DFT results

## SrBiO2I in Cmcm, (010) in-plane biaxial strain of -1%
SevenNet-0 (machine-learned potential) results
E(ε) − E(0): 1.480 meV/atom
half-trace of the in-plane stress tensor (compression negative): -0.996 GPa

## ZrGe2SiO8 in Cmmm, (001) in-plane biaxial strain of -0.8%
PET-MAD-S 1.6+D3(BJ) (machine-learned potential) results
E(ε) − E(0): 1.591 meV/atom
half-trace of the in-plane stress tensor (compression negative): -3.365 GPa

## cubic BaSnO3 in Pm-3m, (110) in-plane biaxial strain of -1.2%
GGA-PBEsol results
E(ε) − E(0): 4.316 meV/atom
half-trace of the in-plane stress tensor (compression negative): -3.938 GPa

## HfSnGe2O8 in Cmm2, (001) in-plane biaxial strain of +2.25%
GGA-PBEsol results
E(ε) − E(0): 10.55 meV/atom
half-trace of the in-plane stress tensor (compression negative): 6.987 GPa

## Bi4AsTe4Cl in C2/m, -1% biaxial strain in the (100) plane
PBE+D3(BJ) results
E(ε) − E(0): 1.358 meV/atom
half-trace of the in-plane stress tensor (compression negative): -0.630 GPa

## 4H-SiC, +2.4% biaxial strain parallel to (0001), zero out-of-plane strain
EDIP (force field) results
E(ε) − E(0): 20.82 meV/atom
half-trace of the in-plane stress tensor (compression negative): 13.01 GPa

## B1 ScN, (001) in-plane biaxial strain of -1.5%
GGA-PBE results
E(ε) − E(0): 7.943 meV/atom
half-trace of the in-plane stress tensor (compression negative): -7.304 GPa

## ZnC2Se2 in Pc, (010) in-plane biaxial strain of +2.4%
GGA-PBEsol results
E(ε) − E(0): 4.909 meV/atom
half-trace of the in-plane stress tensor (compression negative): 2.514 GPa

## TiSnSe4, two-dimensional crystal, in-plane strain: +1.6%, biaxial
GGA-PBE results
E(ε) − E(0): 3.731 meV/atom
mean in-plane stress (σxx + σyy)/2 (negative in compression): 1.054 N/m

## Mg2H2O3, sheet, +3% biaxial strain in its plane
GGA-PBE results
E(ε) − E(0): 11.24 meV/atom
mean in-plane stress (σxx + σyy)/2 (negative in compression): 4.801 N/m

## ZrSe3, sheet, -0.8% biaxial strain in its plane
PET-MAD-S 1.6 (machine-learned potential) results
E(ε) − E(0): 1.065 meV/atom
mean in-plane stress (σxx + σyy)/2 (negative in compression): -0.829 N/m

## NbCoPb in F-43m, (110) in-plane biaxial strain of +1.5%
GGA-PBEsol results
E(ε) − E(0): 5.527 meV/atom
half-trace of the in-plane stress tensor (compression negative): 3.414 GPa

## MoSSe in P-6m2, shear strain of +1.8% between the [1-100] and [11-20] directions
SevenNet-0+D3(BJ) (machine-learned potential) results
E(ε) − E(0): 0.731 meV/atom
τ_shear: 0.699 GPa

## PbSiC2 in P3m1, (0001) in-plane biaxial strain of -1%
GGA-PBEsol results
E(ε) − E(0): 3.249 meV/atom
half-trace of the in-plane stress tensor (compression negative): -3.682 GPa

## Ge3Si in P-6m2, +1.5% uniaxial strain along [0001]
GFN1-xTB (tight binding) results
E(ε) − E(0): 1.881 meV/atom
σ (uniaxial, tension positive): 1.681 GPa

## Al2NP in P3m1, +1% biaxial strain in the (0001) plane
PET-MAD-S 1.6 (machine-learned potential) results
E(ε) − E(0): 2.064 meV/atom
half-trace of the in-plane stress tensor (compression negative): 2.163 GPa

## CaF2 in Fm-3m, (001) in-plane biaxial strain of +2.4%
rev-vdW-DF2 results
E(ε) − E(0): 8.615 meV/atom
half-trace of the in-plane stress tensor (compression negative): 4.021 GPa

## Zr2WMoS8 in Pm, +3% biaxial strain in the (001) plane, other dimensions held
GFN1-xTB (tight binding) results
remark: doubtful: it relaxed to a cell whose proportions differ from the given one's by over 8%
E(ε) − E(0): 19.10 meV/atom
half-trace of the in-plane stress tensor (compression negative): 5.003 GPa

## Bi7Sb in R3m, under uniaxial strain of +1% in the [0001] direction
GGA-PBE results
E(ε) − E(0): 0.245 meV/atom
σ (uniaxial, tension positive): 0.220 GPa

## GaTe, two-dimensional crystal, in-plane strain: +3%, biaxial
GGA-PBEsol results
E(ε) − E(0): 14.01 meV/atom
mean in-plane stress (σxx + σyy)/2 (negative in compression): 2.007 N/m

## NaZnAs in P4/nmm, (001) in-plane biaxial strain of +1.5%
r²SCAN results
E(ε) − E(0): 2.616 meV/atom
half-trace of the in-plane stress tensor (compression negative): 1.471 GPa

## MnFe3Co2Ni2 in Fmmm, +2% biaxial strain in the (001) plane
PET-OMat-S (machine-learned potential) results
E(ε) − E(0): 7.586 meV/atom
half-trace of the in-plane stress tensor (compression negative): 5.052 GPa

## AlB2N2P in Cm, (001) in-plane biaxial strain of +1%
r2SCAN+D3(BJ) results
E(ε) − E(0): 1.465 meV/atom
half-trace of the in-plane stress tensor (compression negative): 2.189 GPa

## rutile SnO2 in P42/mnm, (001) in-plane biaxial strain of -2%
GGA-PBE results
remark: doubtful
E(ε) − E(0): 8.994 meV/atom

## SnSi2O6 in C2, under uniaxial strain of +1% in the [001] direction
MACE-MPA-0 (machine-learned potential) results
E(ε) − E(0): 0.304 meV/atom
σ (uniaxial, tension positive): 0.657 GPa

## BaSrHfTiO6 in Pmmm, -0.5% biaxial strain in the (001) plane
GGA-PBE results
E(ε) − E(0): 0.811 meV/atom
half-trace of the in-plane stress tensor (compression negative): -1.689 GPa

## hcp Cu, +3% uniaxial deformation along [11-20], cell otherwise fixed
GFN1-xTB (tight binding) results
E(ε) − E(0): 3.791 meV/atom
σ (uniaxial, tension positive): 2.595 GPa

## C3Si2 in R3m, +1.5% biaxial strain in the (0001) plane
PET-OMAD-S (machine-learned potential) results
E(ε) − E(0): 7.536 meV/atom
half-trace of the in-plane stress tensor (compression negative): 7.981 GPa

## ordered Mg0.2Cd0.8O in Cm, +2% uniaxial deformation along [010], cell otherwise fixed
PET-OMAD-S+D3(BJ) (machine-learned potential) results
E(ε) − E(0): 2.541 meV/atom
σ (uniaxial, tension positive): 2.726 GPa

## rock-salt ZnO in Fm-3m, +2% uniaxial strain along [110], other dimensions held
SevenNet-l3i5+D3(BJ) (machine-learned potential) results
E(ε) − E(0): 3.252 meV/atom
σ (uniaxial, tension positive): 5.129 GPa

## GaAl4PAs4 in R3m, +2% biaxial strain parallel to (0001), zero out-of-plane strain
r²SCAN results
E(ε) − E(0): 10.51 meV/atom
half-trace of the in-plane stress tensor (compression negative): 3.593 GPa

## Cu3In5 in Pm, (001) in-plane biaxial strain of -0.5%
PET-OMat-S (machine-learned potential) results
E(ε) − E(0): 0.183 meV/atom
half-trace of the in-plane stress tensor (compression negative): -0.280 GPa